Calculated properties

Task: estimate the TASK on r2SCAN geometries result for Ga-doped 4H-SiC (P6₃mc, 3.0×10²¹ cm⁻³, 6.25% of C sites substituted) (periodic supercell, dopant charge state q = 0, h site next to 4 Si, undoped r2SCAN cell parameters, site point group 3m, SOC not included) (remark: not checked against measurements; another form is close in energy, and other methods may prefer it; the valence band edge is ill-defined).
Answer: theoretical mean energy of the lowest majority-spin impurity band in the gap (above the valence band edge) 0.91 eV, theoretical bottom of the lowest majority-spin impurity band in the gap (above the valence band edge) 0.48 eV, theoretical top of the lowest majority-spin impurity band in the gap (above the valence band edge) 2.47 eV, occupancy f of the lowest majority-spin impurity band (IB) in the gap 97 %, share on Ga of the lowest majority-spin impurity band in the gap 34 % and share on Ga's neighbors of the lowest majority-spin impurity band in the gap 26 %

Task: estimate the DFT-r2SCAN result for Ga-doped 3C-SiC (F-43m) with 3.7% of the C sites substituted (1.8×10²¹ cm⁻³) (neutral dopants in a periodic supercell, undoped r2SCAN lattice parameters, without SOC) (remark: not checked against measurements; the valence band edge is ill-defined).
Answer: theoretical mean energy of the lowest majority-spin impurity band in the gap (above the valence band edge) 0.39 eV, theoretical bottom of the lowest majority-spin impurity band in the gap (above the valence band edge) -0.09 eV, theoretical top of the lowest majority-spin impurity band in the gap (above the valence band edge) 1.44 eV, occupancy f of the lowest majority-spin impurity band (IB) in the gap 100 %, share on Ga of the lowest majority-spin impurity band in the gap 32 % and share on Ga's neighbors of the lowest majority-spin impurity band in the gap 28 %

Task: estimate the LAK on r2SCAN geometries result for 3C-SiC (F-43m) with Al on 6.25% of the C sites (3.0×10²¹ cm⁻³) (periodic array of neutral dopants, at the undoped r2SCAN lattice, no spin-orbit coupling) (remark: not checked against measurements; its carriers are neither clearly free nor bound; the valence band edge is ill-defined).
Answer: theoretical mean energy of the lowest majority-spin impurity band in the gap (above the valence band edge) 0.76 eV, theoretical bottom of the lowest majority-spin impurity band in the gap (above the valence band edge) 0.57 eV, theoretical top of the lowest majority-spin impurity band in the gap (above the valence band edge) 1.43 eV, occupancy f of the lowest majority-spin impurity band (IB) in the gap 100 %, share on Al of the lowest majority-spin impurity band in the gap 22 % and share on Al's neighbors of the lowest majority-spin impurity band in the gap 33 %